At the PBEsol ΔSCF on r2SCAN+rVV10 geometries level, a surface Hf atom (bonded to 6 O, and to F of the adsorbate; 1.1 Å below the adsorbate-free surface's top heavy atom) beside intact adsorbed CHF3 on pristine monoclinic HfO<sub>2</sub>(-111) (coverage 0.76 per nm²) (remark: its lab check passed, but had no case like this; its calibration, in a metal, may not carry over; less sure for a transition metal in a compound) shows a Hf 4f7/2 binding energy (referenced to the vacuum level of the adsorbate-free surface, calibrated to one measured line) of 21.53 eV. At the HSE06 + transition-state theory with r2SCAN prefactors level, interstitial Cl in amorphous In-Zn oxide (In:Zn = 1:5) (mean over sites) (remark: a learned potential made the glass; not checked against measurements; a lower hop is often missed; one hop doesn't show how mobile it is) shows a lg of the lowest-barrier Cl migration-hop rate in s⁻¹, charge -1, at 100 °C of -5.1, a lg of the lowest-barrier Cl migration-hop rate in s⁻¹, charge -1, at 250 °C of 0.2 and a lg of the lowest-barrier Cl migration-hop rate in s⁻¹, charge -1, at 400 °C of 3.1. At the HSE06 level, oxygen interstitial close to the amorphous SiO<sub>2</sub>/amorphous InGaZnO<sub>4</sub> interface (1.8 Å into the amorphous SiO2 from interface 1, bonded to 2 Si at charge +2, bonded to 2 Si at charge -2) (remark: one site in one model) shows a net spin magnetic moment in charge state -2 of 0.00 μB, a nearest-neighbour distance of the O atom (O–Si), q = -2 of 1.589 Å and an IAO partial charge on O (charge state -2) of -0.93 e. According to r2SCAN on HSE06 geometries, a cadmium–carbon defect pair (CdIn–CP) in InP (indium phosphide) (charge -1, spin 1/2, about C3v symmetry, nucleus: In with 1 C at 2.23 Å and 3 P at 2.59 to 2.61 Å, 2.23 Å from the atom with the most spin, mean of 3 alike) has a Voronoi atomic spin population ρ of -0.005 electrons. At the HSE06 level, an O vacancy with added H and F near the interface of SiO2 on Si(001) (model 2) (0.8 Å into the Si from interface 1) (remark: one site in one model) shows a net spin magnetic moment in charge state 0 of 0.00 μB. At the harmonic transition-state theory on RPBE//rev-vdW-DF2 level, MoI<sub>4</sub>(ads) → MoI<sub>3</sub>(ads) + I(ads) on Mo(110) at a H precoverage of 10.7 nm⁻² (1.12 nm² cell) (remark: the barrier may be too high, as the path starts above the reactants' lowest state; any barrier to entering the layer is left out; may be too fast, as any rise to the separated fragments isn't counted) shows a decadic logarithm of the reactive sticking coefficient at 300 °C in the absence of blocking by the layer of 0.0. According to r²SCAN, NiSi2 in Fm-3m (fluorite-type structure, in tension along [110], other stresses relaxed) has a minimum eigenvalue of the acoustic tensor at 12.5% tensile strain of 37.8 GPa and a minimum eigenvalue of the acoustic tensor at 15% tensile strain of 20.4 GPa. According to GGA-PBEsol, the band of the O-H stretch of weakly hydrogen-bonded OH bonded to Si (the higher in wavenumber of 2 such; 2 modes per cell) at the reacting site before the step O-H* + SiMe2(NMe2)2 → O-SiMe2(NMe2)* + HNMe2 on α-cristobalite SiO<sub>2</sub>(101) surface with 4.9 single silanol groups per nm² (1.6 nm² cell) (remark: such values missed their lab check in r2SCAN+rVV10) has a mean harmonic wavenumber weighted by IR intensity of 3589 cm^-1. At the r2SCAN ΔSCF on r2SCAN+rVV10 geometries level, a W atom (in F5W; bonded to 5 F, and to O of the surface) of the adsorbed product of the step WF6 → WF5* + F* on 0.25 ML O(hcp)/Ru(0001)-(2×2) (coverage 0.99 per nm²) (remark: its lab check passed, but had no case like this; its calibration, in a metal, may not carry over; the product may have lower forms; less sure for a transition metal in a compound) shows a W 4f7/2 core-level binding energy (CLBE, Fermi-level reference, aligned to one measured peak) of 34.56 eV. At the binary-encounter-Bethe (BEB) theory on G0W0 levels//ωB97X-D3(BJ) level, gaseous TiCpCl3 (name: trichloro(cyclopentadienyl)titanium) (remark: not checked against measurements) shows a Maxwellian EII rate coefficient at kT_e = 2 eV of 6e-16 m³/s, a Maxwellian EII rate coefficient at kT_e = 3 eV of 5.2e-15 m³/s, a Maxwellian EII rate coefficient at kT_e = 5 eV of 3.5e-14 m³/s and a Maxwellian EII rate coefficient at kT_e = 10 eV of 1.8e-13 m³/s. According to r2SCAN on r2SCAN+rVV10 geometries, a C atom (in a molecule with no bond to the surface; bonded to 3 H and O) of intact adsorbed MeOH on (111)-oriented TiN with O on every N site of the next growth layer and H attached to one of every three such O atoms (coverage 1.08 per nm²) (remark: an idealized termination; the hole is probably overscreened in this small cell; a charge-transfer final state, so the main line may lie higher) has a Bader charge of C with the core hole (hole charge included) of -0.62 e and a Bader electron gain ΔN of the adsorbate in response to core ionization (overestimates the transferred charge) of 0.44. At the r2SCAN on r2SCAN+rVV10 geometries level, one CO2 molecule in borosilicate glass with an atomic ratio B:Si = 4:15 (modeled as Si<sub>30</sub>B<sub>8</sub>O<sub>72</sub>) (at one cell's lowest site, centred 3.32 Å from the nearest atom of the undisturbed glass, closest contact O to O 3.08 Å) (remark: not checked against measurements; the glass is a bond-switching model) shows an insertion energy (from the gas phase, negative when bound) of -0.17 eV.